Simulation summary

Calculations on PbCd₃TeSSe₂ (Cm) with DFT-PBEsol yield an elastic Debye temperature θ_D of 145.4 K.
With DFT-PBEsol, we obtain for LuCuGa (P6₃/mmc) an elastic Debye temperature θ_D of 315.2 K.
Calculations on CsNaS (P6̄m2) with DFT-PBEsol yield an elastic Debye temperature θ_D of 184.4 K.
Calculations on WGeSi (I4mm) with HISS yield an elastic Debye temperature θ_D of 582.6 K.
Calculations on Mg₅ZnS₂Te₄ (P3m1) with DFT-PBEsol yield an elastic Debye temperature θ_D of 215.9 K.
Calculations on SrPdTe (P6̄m2) with DFT-PBEsol yield an elastic Debye temperature θ_D of 221.5 K.
With DFT-PBEsol, we obtain for Na₄ZnAs₂ (R3̄m) an elastic Debye temperature θ_D of 220.9 K.
Calculations on Ga₃AlAs₂Bi₂ (Cmm2) with DFT-PBEsol yield an elastic Debye temperature θ_D of 237.0 K.
Calculations on AuPd₂Sn (P3m1) with DFT-PBEsol yield an elastic Debye temperature θ_D of 144.0 K.
With DFT (r2SCAN), we obtain for MgPbSn₄Se₅S (Pm) an elastic Debye temperature θ_D of 196.1 K.
With DFT (LDA), we obtain for CdPbBi2 (I-42d) an elastic Debye temperature θ_D of 118.9 K.
With DFT-PBEsol, we obtain for Sc₂Ru₄BCSi₂ (Amm2) an elastic Debye temperature θ_D of 412.5 K.
Calculations on Sr2AlNbO6 (I4/m) with DFT-PBEsol (remark: doubtful) yield an elastic Debye temperature θ_D of 618.6 K and a directional harmonic mean hole mass ⟨1/m_h*⟩⁻¹ of 1.216 m₀.
Calculations on BaCu₂AlS₄ (I4̄2m) with DFT-PBEsol yield an elastic Debye temperature θ_D of 282.7 K.
Calculations on FeGa₂ (Fddd) with SOGGA yield an elastic Debye temperature θ_D of 445.9 K.
Calculations on Sc₃InS₆ (R3) with DFT-PBEsol yield an elastic Debye temperature θ_D of 359.5 K.